DFT results

AgHF₂ in R3̄m, under 4 GPa; DFT-PBEsol; volume 11 Å³/atom
In₄Sb₃I₃ in P2/m, (001)-plane biaxial strain: -2.25%; PET-MAD-S 1.6 (machine-learned potential); volume 34 Å³/atom